{"compound": "gaseous MoOCl(NEt2)⁻", "system": "doublet, anion of: chloro(diethylamido)oxomolybdenum", "method": "ωB97X-D3(BJ)", "Hirshfeld charge q(Mo) [e]": 0.27, "Hirshfeld charge q(O) [e]": -0.46, "Hirshfeld charge q(Cl) [e]": -0.42, "q_Hirshfeld(NEt2) [e]": -0.39, "Hirshfeld ρs(Mo)": 0.89, "Hirshfeld ρs(O)": -0.02}
{"compound": "gas-phase dissociative electron attachment e⁻ + In(CH2tBu)Cl2 → InCl2⁻ + CH2tBu", "method": "PBE0-D3(BJ)//ωB97X-D3(BJ)", "remark": "not checked against measurements", "thermodynamic threshold energy at 0 K [eV]": -0.67}